{"compound": "Si-rich a-SiN:H with 13 at.% H (Si52N56H16 model)", "system": "reaction Si-N + HF → Si-F + H-N of one molecule with one Si-N bond, for cleavage of one 1.75 Å bond selected for a low saddle-point energy, between the attacked Si (bonded to 3 N, 1 Si) and the leaving N (bonded to 3 Si, at 113° and 116° to the bond)", "method": "r2SCAN+rVV10", "remark": "the glass is a bond-switching model; the attacked bond doesn't fully break", "reaction-energy zero-point correction ΔZPE (free gas and pristine glass as reference) [eV]": 0.13}
{"compound": "SiH3 on MnP-type RhSi(011), Si-terminated, in the b < a < c axis setting", "method": "r2SCAN+rVV10//rev-vdW-DF2", "remark": "the same calculation in rev-vdW-DF2 missed its lab check; some starts fell apart, so it may be short-lived", "formation energy (reference species: SiH4(g), H2(g)) [eV]": -1.26}